DFT results

When monoclinic ZrCuZn<sub>3</sub> (space group P2<sub>1</sub>/m) is calculated with r2SCAN, the states at the Fermi level is 0.40 per eV per atom.

We ran r2SCAN on orthorhombic ZrPt (space group Cmcm) and found that its states at the Fermi level is 0.38 per eV per atom.

When rhombohedral La<sub>2</sub>Cu<sub>15</sub>Al<sub>2</sub> (space group R-3m) is calculated with r2SCAN, the states at the Fermi level is 0.55 per eV per atom.

When ScTiRh4Al2 (space group P4/mmm) is calculated with r2SCAN, the states at the Fermi level is 0.48 per eV per atom.

We ran r2SCAN on Zr2In (space group C2/m) and found that its states at the Fermi level is 0.52 per eV per atom.

We ran r2SCAN on Pd2Pt3Sb2 (space group C2/m) and found that its states at the Fermi level is 0.40 per eV per atom.

We ran r2SCAN+rVV10 on CoVSe4 (space group Cm) and found that its states at the Fermi level is 0.14 per eV per atom.

We ran r2SCAN on hexagonal ScNi<sub>6</sub>Ge<sub>4</sub> (space group P-6m2) and found that its states at the Fermi level is 0.53 per eV per atom.

When orthorhombic La<sub>6</sub>InSi<sub>2</sub> (space group Immm) is calculated with r2SCAN, the states at the Fermi level is 0.78 per eV per atom.

We ran r2SCAN on trigonal V<sub>3</sub>CrIn<sub>2</sub>C<sub>2</sub> (space group P3m1) and found that its states at the Fermi level is 0.39 per eV per atom.

When orthorhombic Sr<sub>2</sub>MgPd<sub>2</sub> (space group Fdd2) is calculated with r2SCAN, the states at the Fermi level is 0.39 per eV per atom.

When monoclinic La<sub>4</sub>Mg<sub>7</sub>Sn<sub>6</sub> (space group C2/m) is calculated with r2SCAN, the states at the Fermi level is 0.39 per eV per atom.

We ran r2SCAN+rVV10 on tetragonal Ag<sub>3</sub>Te<sub>2</sub> (space group P4mm) and found that its states at the Fermi level is 0.43 per eV per atom.

We ran r2SCAN on monoclinic MgNi<sub>11</sub> (space group C2/m) and found that its states at the Fermi level is 0.96 per eV per atom.

When tetragonal Pu<sub>2</sub>Rh<sub>2</sub>In (space group P4/mbm) is calculated with r2SCAN, the states at the Fermi level is 1.26 per eV per atom.

When rhombohedral Zr<sub>4</sub>CuC<sub>2</sub>N (space group R-3m) is calculated with r2SCAN, the states at the Fermi level is 0.50 per eV per atom.

We ran r2SCAN on orthorhombic Zr<sub>3</sub>Co<sub>2</sub> (space group Immm) and found that its states at the Fermi level is 0.94 per eV per atom.

We ran r2SCAN on orthorhombic La<sub>3</sub>Rh<sub>3</sub>Ga<sub>8</sub> (space group Immm) and found that its states at the Fermi level is 0.60 per eV per atom.

We ran r2SCAN on rhombohedral Y<sub>2</sub>Cu<sub>12</sub>Al<sub>5</sub> (space group R-3m) and found that its states at the Fermi level is 0.44 per eV per atom.

When tetragonal Pt<sub>2</sub>CuZn<sub>5</sub> (space group I4/mmm) is calculated with r2SCAN, the states at the Fermi level is 0.30 per eV per atom.

When orthorhombic Sc<sub>2</sub>Co<sub>3</sub>Ga<sub>4</sub> (space group Fmmm) is calculated with r2SCAN, the states at the Fermi level is 0.40 per eV per atom.

We ran r2SCAN on orthorhombic Mg<sub>5</sub>Rh<sub>6</sub>As (space group Immm) and found that its states at the Fermi level is 0.30 per eV per atom.

We ran r2SCAN on ScGa3 (space group P63/mmc) and found that its states at the Fermi level is 0.31 per eV per atom.

When monoclinic K<sub>3</sub>PaPu<sub>2</sub>Se<sub>6</sub> (space group C2/m) is calculated with r2SCAN+rVV10, the states at the Fermi level is 0.77 per eV per atom.

When monoclinic silicon monoselenide (SiSe) (space group C2) is calculated with r2SCAN+rVV10, the states at the Fermi level is 0.028 per eV per atom.

When monoclinic ScZrSe<sub>3</sub> (space group C2/m) is calculated with r2SCAN, the states at the Fermi level is 0.38 per eV per atom.

When tetragonal Cr<sub>5</sub>S<sub>4</sub> (space group I4/m) is calculated with r2SCAN, the states at the Fermi level is 0.57 per eV per atom.

We ran r2SCAN on orthorhombic CeMnAl<sub>2</sub> (space group Cmcm) and found that its states at the Fermi level is 0.26 per eV per atom.

When rhombohedral YRh<sub>4</sub>CuSn<sub>2</sub> (space group R-3m) is calculated with r2SCAN, the states at the Fermi level is 0.34 per eV per atom.

We ran r2SCAN on TaNiRhCu (space group I-4m2) and found that its states at the Fermi level is 0.44 per eV per atom.

When monoclinic Pt<sub>5</sub>B (space group P2<sub>1</sub>/c) is calculated with r2SCAN, the states at the Fermi level is 0.70 per eV per atom.

When orthorhombic AuSn<sub>2</sub>Sb<sub>2</sub> (space group Pbam) is calculated with r2SCAN+rVV10, the states at the Fermi level is 0.43 per eV per atom.